crystal, symmetry, case, method, remark, result
Sr3Ta2O7, I4/mmm, "B_i^×, supercell of 24 atoms", optPBE-vdW, -, density of states within about 0.4 eV of the Fermi level 0.123 states/eV per atom
ZrMoTe4, Cm, "sheet, 1 layer", SevenNet-l3i5 (machine-learned potential), doubtful: it includes the strain energy of another functional's geometry, energy of formation -0.52 eV per atom
Ag9Zn2Ga, P4/mmm, -, HSE, -, density of states within about 0.4 eV of the Fermi level 0.250 states/eV per atom
ScSbSe2Te, P1, "Mg substituting for Sb (next to 6 Se), 1 in 6", HSE06+D3(BJ), -, substitution energy -1.92 eV
Hf3ZrCN2, R3m, "(11-20) surface, 4.8 Å film", DFT-LDA, doubtful: it includes the strain energy of another functional's geometry, surface energy 3.04 J/m²
Nb6PtGe, Pm-3, "V_Pt^×, relative to the pure elements, supercell of 32 atoms", MACE-MPA-0 (machine-learned potential), -, defect formation energy 4.12 eV
ZnHgV2O7, C2, -, GGA-PBEsol, doubtful: two programs disagree under PBEsol, reflectance at 589 nm 22.93 %; extinction coefficient at 193 nm 1.537
(100)-oriented Ba2PbF6 surface, Immm, slab thickness = 4.3 Å, r2SCAN+SOC, doubtful: it includes the strain energy of another functional's geometry, surface energy 0.38 J/m²